Calculated properties

1. cubic LaTe(100) contact on tetragonal AlGaAs2(001) [zincblende (100)]: r2SCAN+rVV10 with HSE06 band edges (remark: this method failed a lab check: a barrier's change between two metals on one substrate) n-SBH 0.85 eV, p-SBH 0.90 eV
2. P63/mmc Zr2InN(0001) on P4/nmm CaHBr(001): r2SCAN+rVV10 with HSE06 band edges (remark: this method failed a lab check: a barrier's change between two metals on one substrate) n-SBH 1.03 eV, p-SBH 4.13 eV
3. ML MoSSe (Se side down) on a TiS2 electrode: r2SCAN+rVV10 with HSE06 band edges (remark: this method failed a lab check: a barrier's change between two contacts, against spectra) n-SBH 1.767 eV, p-SBH 0.18 eV
4. Cr on AlP(001): r2SCAN with HSE06 band edges (remark: this method failed a lab check: a barrier's change between two contacts on one III–V crystal; this method failed a lab check: a barrier's change between two nitrides or other such compounds on Si or Ge) n-SBH 0.75 eV, p-SBH 1.50 eV
5. GdSi2 on top of Si(001), with La segregated at the interface: r2SCAN with HSE06 band edges (remark: this method failed its lab check; 4f levels left out) n-SBH 0.45 eV, p-SBH 0.67 eV
6. cubic TiIr3(100) contact on tetragonal Ba2CaWO6(110): r2SCAN+rVV10 with HSE06 band edges (remark: this method failed a lab check: a barrier's change between two metals on one substrate) n-SBH 0.68 eV, p-SBH 3.57 eV
7. orthorhombic FeAl3Si2(001) contact on cubic BaO(100): r2SCAN+rVV10 with HSE06 band edges (remark: this method failed a lab check: a barrier's change between two metals on one substrate) n-SBH 0.83 eV, p-SBH 2.40 eV
8. Zr5Ge3 on top of 3C-SiC(110): r2SCAN with HSE06 band edges (remark: this method failed its lab check) n-SBH 0.83 eV, p-SBH 1.39 eV
9. marcasite-type NiSb2(010) contact on 4H SiC(11-20): r2SCAN+rVV10 with HSE06 band edges (remark: this method failed a lab check: a barrier's change between two metals on one substrate) n-SBH 1.67 eV, p-SBH 1.47 eV
10. V3Pt on top of GaN(10-10): r2SCAN with HSE06 band edges (remark: this method failed its lab check) n-SBH 0.79 eV, p-SBH 2.36 eV
11. ScAu on top of SiGe(001): r2SCAN with HSE06 band edges (remark: this method failed its lab check) n-SBH 0.21 eV, p-SBH 0.82 eV
12. Hf2Au on InAlAs2(001): r2SCAN with HSE06 band edges (remark: this method failed its lab check) n-SBH 0.31 eV, p-SBH 1.05 eV